wurtzite AlN with Sc on 25% of the cation sites, (0001) film at +3% biaxial strain, one quasi-random Al36Sc12N48 cell
functional: PBEsol
remark: not checked against measurements
static dielectric constant perpendicular to c at fixed strain: 10.07
static dielectric constant parallel to c at constant strain, ε_∥^S: 15.72

gas-phase ion-pair formation e⁻ + W(CO)(NH3) → W(NH3)⁻ (as loosely held pieces) + CO⁺ + e⁻
functional: CCSD(T)//ωB97X-D3(BJ)
remark: not checked against measurements
reaction threshold energy from thermochemistry at 0 K: 15.13 eV

isolated Ti⁰–Mn⁰ atom pair, head-on approach along the lowest potential curve found, at the stated c.m. energy
functional: scalar-relativistic MP2
remark: not checked against measurements; less sure, as one determinant describes the pair poorly; far from CCSD(T), as second order isn't enough
minimum internuclear distance at a collision energy of 3 eV: 1.235 Å

clean (111) facet of Pt, reaction HfCp2Me2 → Hf(C5H5)2Me* + Me* (HfCp2Me2 = bis(cyclopentadienyl)dimethylhafnium), supercell area 1.07 nm², p_gas = 10 Pa
functional: transition-state theory on rev-vdW-DF2//r²SCAN+rVV10
remark: this method missed its lab check on sticking probabilities; a lower path may exist; a lower, reacted state exists; its electronic state is in doubt; with estimated vibrations
log10 of the net rate per site in s⁻¹ at 150 °C, ignoring competing reactions: 4.1
log10 of the net rate per site in s⁻¹ at 250 °C, ignoring competing reactions: 4.1
log10 of the net rate per site in s⁻¹ at 350 °C, ignoring competing reactions: 4.1
log10 of the net rate per site in s⁻¹ at 450 °C, ignoring competing reactions: 3.7

the gas-phase dissociation Pd(PF3)2 → Pd(PF3) + PF3
functional: PBE0-D3(BJ)//ωB97X-D3(BJ)
remark: not checked against measurements
D_0: 1.33 eV

a-InGaZnO (In:Ga:Zn = 5:1:6), O atom (bonded to 2 In and 1 Zn; 3.42 Å from the defect) at interstitial H (charge +1; as a hydroxyl; nearest metals Zn at 2.4 Å, Zn at 2.5 Å, In at 2.5 Å, Zn at 2.5 Å and Ga at 2.6 Å)
functional: r2SCAN
remark: not checked against measurements; a learned potential made the glass; without the cell's charged background, about 0.2 eV higher per unit of positive charge; with the core hole its sign may differ
O 1s XPS binding energy shift (initial-state approximation) referenced to the mean of all O sites in the defect-free film: -0.29 eV
defect-induced initial-state shift in the O 1s binding energy of the same atom: 0.10 eV

4H-carborundum (#186), W_Si, k configuration on the Si sublattice, M(q = +1) = 1 μ_B, M(q = 0) = 2 μ_B
functional: r2SCAN
remark: such energies were too low in their lab check
vertical emission energy for radiative capture of an electron by the defect in charge state +1: 0.98 eV
E_opt (vertical), electron photoionization to the conduction band from charge 0: 1.58 eV
E_em for hole capture at q = 0 (vertical, if radiative): 1.02 eV
E_opt (vertical), hole photoionization to the valence band from charge +1: 1.63 eV

clean (110) facet of W, MoCl5 adsorbed on a full inhibitor layer of ethanethiol (bound by EtSH → C2H5S* + ½ H2; 6.1 per nm²), slab cell with a surface area of 1.48 nm²
functional: r²SCAN+rVV10
remark: the adsorbed precursor is ionized, so this holds only at about one per cell
d(Cl_mol···H_inh), shortest: 2.72 Å
z(Mo, precursor) − z(top heavy atom, undisturbed layer): 2.6 Å
net charge of the adsorbed molecule by Bader charge analysis: -0.88 e

gas-phase dissociation FeCp(SiH3)(CO) → FeCp(CO) + SiH3
functional: B2GP-PLYP-D3(BJ)//ωB97X-D3(BJ)
remark: not checked against measurements; spin-contaminated
D_0: 2.61 eV

the gas-phase dissociative electron attachment e⁻ + InEtCl → InCl + C2H5⁻
functional: CCSD(T)//ωB97X-D3(BJ)
remark: not checked against measurements
reaction threshold energy from thermochemistry at 0 K: 0.63 eV

Cu (copper) (#225), interstitial-substitutional H-S pair (S on the Cu site), 108-site supercell, pair separation 3.19 Å, 3 common host neighbors, H coordinated by 6 Cu
functional: PBEsol on rescaled r²SCAN geometries
remark: not checked against measurements
binding energy E_b (positive values indicate an attractive interaction): 0.007 eV

SiHCl2* dissociation to SiHCl* + Cl* over Si-terminated HfSi(210) (lattice constants b < c < a)
functional: harmonic transition-state theory on rev-vdW-DF2
remark: this method missed its lab check on barriers
lg(k_fwd/s⁻¹) at 200 °C: 11.8
lg(k_fwd/s⁻¹) at 300 °C: 12.0
lg(k_fwd/s⁻¹) at 400 °C: 12.1
log10 k_b (s⁻¹ per site, unit coverages) at 300 °C: 8.9

CH3CHC(O)CCHCHC adsorbed on Ir(111)
functional: optB88-vdW//rev-vdW-DF2
remark: the same calculation in rev-vdW-DF2 missed its lab check
formation energy relative to CH4(g), H2O(g) and H2(g): 6.71 eV

HfNBr2/HfN(100) with mixed Hf/N termination
functional: r²SCAN+rVV10//rev-vdW-DF2
remark: the same calculation in rev-vdW-DF2 missed its lab check; the program warned about an electronic state
formation energy taking Hf(s), HBr(g), NH3(g) and H2(g) as the reference states: -6.15 eV

EtCp* → cyclo[C(CHCH3)CHCHCHCH]* + H* on Ru(0001)
functional: RPBE//rev-vdW-DF2
activation energy (E_a) relative to the adsorbed reactant state: 0.24 eV

selenium substituting for tin in a free-standing black-phosphorus-like puckered SnSe monolayer
functional: HSE06
remark: depends on the cell's size; the same atoms are lower as another defect; one charge is never the lowest in HSE06 (negative U); such values missed their lab check
E(−/0) - E_VBM: 0.62 eV
E_CBM - E(−/0): 0.98 eV
defect level ε(0/-1) with respect to the vacuum level: -4.15 eV

O2 as a molecular interstitial in an amorphous oxide with cation composition In:Zn = 1:2, void-adjacent site, q = 0 geometry: triplet O2, d(O–In) = 2.62 Å, no metal bond on the second O
functional: DD-PBE0
remark: a learned potential made the glass; not checked against measurements, and a related check on crystals missed; one site in one model
E_CBM - E(2−/0): 0.82 eV
E_CBM - E(−/0): 0.97 eV
E_CBM - E(2−/−): 0.68 eV

4H-SiC:As (P63mc, 1.56% of C sites, [As] = 7.6×10²⁰ cm⁻³), periodic neutral impurity centers of 3m symmetry, hexagonal site with a first shell of 4 Si, pristine r2SCAN lattice vectors, non-SOC calculation
functional: HSE06 on r²SCAN geometries
remark: not checked against measurements; another form is close in energy, and other methods may prefer it
dopant-induced shift of the lowest CBM sublevel: -0.312 eV
lowest-sublevel spectral weight of the split conduction band minimum (CBM): 25 %
ΔE_C on doping, 2nd-lowest sublevel of the split edge: -0.014 eV
spectral weight of the second-lowest level formed by splitting of the conduction band edge E_c: 74 %

Al2O3/Al0.25Ga0.75N(0001) interface with a nearby oxygen vacancy, 1.1 Å into amorphous Al2O3 from interface 2 (N face, (000-1), of Al0.25Ga0.75N), site bonded to 3 Al
functional: TASK
remark: one site in one model; a metastable level in HSE06; a nearby site is lower; a lower state of another sort isn't counted; the defect moves or rebonds away from this site; a lower structure may be missing; the same calculation in HSE06 missed its lab check
energy of the +2/+1 transition level relative to the valence-band edge of Al0.25Ga0.75N: 1.03 eV

amorphous ternary oxide containing indium and gallium in a mole ratio of 3 to 1, In atom (bonded to 6 O; 3.88 Å from the defect) at an O vacancy (charge 0; the missing O was bonded to 1 In and 2 Ga; nearest metals Ga at 2.0 Å, In at 2.0 Å, Ga at 2.7 Å, Ga at 3.2 Å and In at 3.5 Å)
functional: HSE06 on r²SCAN geometries
remark: such values missed their lab check, which had only other elements; a learned potential made the glass; the sign means little, as η is near 1
C_Q(¹¹⁵In): -192 MHz

HCl-dosed m-ZrO2(-111), initially clean, at an uptake of 1.5 HCl nm⁻², A = 1.33 nm² per surface cell
functional: HSE06//r²SCAN+rVV10
vacuum-level shift ΔE_vac from the unmodified surface, with the slab-interior potential as reference: 0.14 eV

V_O near the Si4O5N2/Si(001) interface, site in the amorphous Si4O5N2 film, 0.6 Å off interface 1, CN = 2 (Si)
functional: HSE06
remark: one site in one model; one charge is only metastable; this method missed its lab check
(+2/+1) charge transition level above the Si VBM: -0.09 eV
E_c − E(+2/+1), Si: 1.22 eV
ε(+2/+1) − E_VBM, a-Si4O5N2: 2.39 eV
trap depth below the conduction band of amorphous Si4O5N2, +2/+1 transition: 3.62 eV
(+2/0) charge transition level above the Si VBM: -0.36 eV
E_c − E(+2/0), Si: 1.48 eV

CuAu-I ordered GaInAs2 (#115), Pt_Ga, net magnetization 0 μB (q = +1), 1 μB (q = 0)
functional: DD-r²SCAN
remark: the spin is unsure
configuration coordinate displacement ΔQ for the +1/0 transition: 1.67 amu^½ Å
maximum atomic displacement between charge states +1 and 0: 0.06 Å

InP (F-43m), coherent twin boundary on (111), a rotation twin, under 2% tensile biaxial strain in the plane
functional: PBEsol on r²SCAN geometries
remark: not checked against measurements
planar fault energy: 12.8 mJ/m²

OsY3 (#62), geometry optimized at the r²SCAN level, axis convention c < a < b
functional: PBEsol
areal ballistic conductance for transport normal to the (001) plane: 0.245 ×10¹⁵ S/m²
areal ballistic conductance for transport normal to the (100) plane: 0.223 ×10¹⁵ S/m²
areal ballistic conductance for transport normal to the (010) plane: 0.229 ×10¹⁵ S/m²
areal ballistic conductance for transport normal to the (110) plane: 0.230 ×10¹⁵ S/m²
areal ballistic conductance for transport normal to the (101) plane: 0.238 ×10¹⁵ S/m²
areal ballistic conductance for transport normal to the (011) plane: 0.239 ×10¹⁵ S/m²

beta-gallium sesquioxide (#12), B_Ga, Wyckoff position 4i, 4-fold coordinated by O, average bond length 1.85 Å
functional: r²SCAN with HSE06 band edges
most positive thermodynamically stable charge state: 1 e
lowest stable charge state: 0.00 e

amorphous ternary oxide containing gallium and zinc in a mole ratio of 1 to 5, O atom (bonded to 1 Ga and 3 Zn; 3.42 Å from the defect) at an O vacancy holding one H (charge -1; as H on metal; the missing O was bonded to 4 Zn; nearest metals Zn at 1.4 Å, Zn at 1.6 Å, Zn at 1.8 Å, Zn at 2.2 Å and Zn at 3.6 Å)
functional: r2SCAN
remark: not checked against measurements; a learned potential made the glass; metals trap two of the electrons, and in HSE06 such forms are almost never as stable as charge +1; without the cell's charged background, about 0.2 eV higher per unit of positive charge; with the core hole its sign may differ
O 1s XPS binding energy shift (initial-state approximation) referenced to the mean of all O sites in the defect-free film: 0.23 eV
defect-induced initial-state shift in the O 1s binding energy of the same atom: -0.24 eV

Mo(HN(CH3)2)(N(CH3)2)N adsorbed on Mo/N-terminated β-Mo2N(001)
functional: rev-vdW-DF2
shortest bond between an Mo atom of the adsorbate and an Mo atom of the surface: 2.46 Å
d(N_ads–Mo_surf), shortest: 2.10 Å
longest molybdenum-nitrogen bond length in the adsorbate: 2.26 Å
longest carbon-nitrogen bond length in the adsorbate: 1.49 Å

methylated amorphous SiO2 (a model of SiOCH), with 2.8 Si-CH3 and 1.4 OH per nm², bis(ethylcyclopentadienyl)ruthenium adsorbed on a full inhibitor layer of 1,3-dimethylimidazol-2-ylidene (bound by IMe + H* → C5H9N2*; 0.7 per nm²), 1.45 nm² cell
functional: r²SCAN+rVV10
remark: not checked against measurements; one patch of a glass that a learned potential made; the slab may have a lower form
energy of molecular adsorption, with negative values meaning bound: -0.90 eV

wurtzite AlN alloyed with Y at 50% of the cation sites, zero pressure, one Al24Y24N48 SQS
functional: HSE06
remark: the same calculation in r2SCAN+rVV10 missed its lab check
ε_xx^∞ (x ⊥ c): 5.14
ε_∞ parallel to c: 5.27

one nickel atom on free-standing monolayer 1H-MoS2 with oxygen in place of one sulfur of the upper face
functional: HSE06+rVV10 on r²SCAN+rVV10 geometries
remark: not checked against measurements
out-of-plane diffusion barrier across the sheet from the top side, from the landing site: 3.63 eV
E_a for penetration of the sheet from below, from the landing site: 4.13 eV

bare, unpassivated (110) NiAl, Cl atom (in Cl5Si2; bonded to Si; one of 5 alike) of reacted Si2Cl6 (split into Cl5Si2 (on Ni) and Cl (on Al and Ni)), adsorption density 1.08 nm⁻²
functional: r²SCAN on r²SCAN+rVV10 geometries
remark: other products may be lower
Bader charge on Cl in the ground state: -0.75 e
Bader charge on core-ionised Cl, counting the hole's positive charge: -0.04 e
adsorbate's uptake of Bader electrons in response to core ionisation (overstates the charge transfer): 0.57
peak-to-peak variation of the initial-state chlorine 2p3/2 shift among like atoms: 0.36 eV